First-principles data

When the band of the O-H stretch of OH bonded to Si (2 modes per cell) at the reacting site before the step O-H* + RuCp2 → O-Ru(C5H5)* + CpH on OH-terminated α-cristobalite SiO2(101) with 4.9 single Si-OH groups per nm² (computational cell 1.6 nm² in area) is calculated with rev-vdW-DF2, the average interatomic distance in the bonds that stretch is 0.976 Å.

When the band of the Hf-O stretch of OH bonded to Hf and Zn (mixed with the skeletal bend at Zn bonded to C and two O; one mode per cell) at the reacting site after the step O-H* + ZnEt2 → O-ZnEt* + C2H6 on hydroxylated (-111)-oriented monoclinic HfO2 surface with 2.3 × 10¹⁴ terminal and 2.3 × 10¹⁴ bridging OH per cm² (computational cell 1.3 nm² in area) is calculated with rev-vdW-DF2 (remark: the product may have lower forms), the average interatomic distance in the bonds that stretch is 2.097 Å.

We ran r2SCAN+rVV10 on the band of the symmetric C-H stretch of CH3 bonded to Si (one mode per cell) at the reacting site after the step SiH3CH3(g) → SiH2CH3* + H* (at the two atoms of one dimer (bare Si and bare Ge)) on pristine Si(001)(2×1) (computational cell 2.4 nm² in area) (remark: the product may have lower forms) and found that its average interatomic distance in the bonds that stretch is 1.094 Å and its interatomic force constant along the bond axis, from the Cartesian Hessian is 30.2 eV/Å².

We ran GGA-PBEsol on the band of the symmetric Mo-F stretch of F bonded to Mo (mixed with the bend of OH bonded to two Al; one mode per cell) at the reacting site after the step O-H* + O-MoF5* → (O)2MoF4* + HF (earlier: MoF6 binds at O-H and loses F as HF) on hydroxyl-covered (0001) face of alpha-Al2O3 with 15.3 bridged OH groups/nm² (computational cell 1.4 nm² in area) (remark: the product may have lower forms) and found that its average interatomic distance in the bonds that stretch is 1.881 Å.

When the band of the Si-N stretch of N bonded to Hf and two Si (mixed with the Hf-N stretch of N bonded to Hf and two Si; skeletal bend at Si bonded to four N; one mode per cell) at the reacting site after the step Hf(NEtMe)4 → Hf(NEtMe)3* + NEtMe* on bare β-Si3N4(0001) (1.5 nm² cell) is calculated with r2SCAN+rVV10 (remark: the product may have lower forms), the average interatomic distance in the bonds that stretch is 1.761 Å and the interatomic force constant along the bond axis, from the Cartesian Hessian is 12.4 eV/Å².

When the band of the Al-N stretch of NH2 bonded to Al (mixed with the rock of NH2 bonded to Al; motion of the slab's own bonds; the higher in wavenumber of 2 such; one mode per cell) at the reacting site before the step N-H* + MoO2Cl2 → N-MoO2Cl* + HCl on saturated AlN(10-10) with one Al–NH2 bond per topmost Al and one N–H bond per topmost N (computational cell 0.9 nm² in area) is calculated with r2SCAN+rVV10, the average interatomic distance in the bonds that stretch is 1.829 Å, the interatomic force constant along the bond axis, from the Cartesian Hessian is 15.4 eV/Å² and the contrib. of named motion to band is 38 %.

We ran rev-vdW-DF2 on the band of the Ge-H stretch of GeH bonded to three Ge (one mode per cell) at the reacting site after the step O-H* + MoO2Cl2 → O-MoO2Cl* + HCl on Ge(100)-(2×1), with one OH and one H on each dimer, and every OH on the same side of the row (1.3 nm² cell) (remark: the product may have lower forms) and found that its average interatomic distance in the bonds that stretch is 1.549 Å.

We ran GGA-PBEsol on the band of the Si-H stretch of SiH bonded to two Ge and Si (one mode per cell) at the reacting site before the step Si-H* + MoO2Cl2 → Si-MoO2Cl* + HCl on H/Si0.5Ge0.5(100)-(2×1) with two H per dimer (one on each atom) (computational cell 1.2 nm² in area) (remark: one random arrangement of the alloy) and found that its average interatomic distance in the bonds that stretch is 1.507 Å.

We ran r2SCAN+rVV10 on the band of the N-H stretch of NH bonded to three Ti (12 modes per cell) on TiN(111), with a full layer of NH in the places of the next N (computational cell 0.9 nm² in area) (remark: an idealized termination) and found that its average interatomic distance in the bonds that stretch is 1.016 Å and its interatomic force constant along the bond axis, from the Cartesian Hessian is 41.5 eV/Å².